Calculated properties

Crystal; Symmetry; Theory; Remark; Result
SrCaCu2O4; Amm2; vdW-DF-cx; -; "ρ_calc 4.99 g/cm³; E_hull (compound itself excluded from the hull) 48 meV per atom; total DOS at the Fermi energy 0.18 per eV per atom"
Au3AsSe3; R3c; r2SCAN+rVV10; -; static dielectric constant ε_0 12.0
KNH2; P21/m; the Bethe-Salpeter equation (on r2SCAN's bands); -; "E_b^BSE (lowest singlet exciton) 0.961 eV; first bright exciton energy above S_1 0.000 meV; total oscillator strength density of the lowest-lying bright exciton 1.39 per nm³; first bright exciton's oscillator strength in its most strongly absorbed polarisation 4.2 per nm³; singlet–triplet exchange splitting of the lowest exciton 253.2 meV"
TlPbF3; R3c; rev-vdW-DF2; -; atomic volume 20.2 Å³ per atom
Li3RhB2C2; R-3m; DFT-r2SCAN; -; formation enthalpy -0.38 eV atom⁻¹
KTi3O5N; Cmcm; r2SCAN+rVV10; without LO-TO splitting; highest-frequency Γ mode without LO–TO splitting 747 cm-1
La3H2S2; R-3m; DFT-r2SCAN; -; formation enthalpy -1.71 eV atom⁻¹
Ba2CuWO6; I4/mmm; DFT-r2SCAN; -; formation enthalpy -2.50 eV atom⁻¹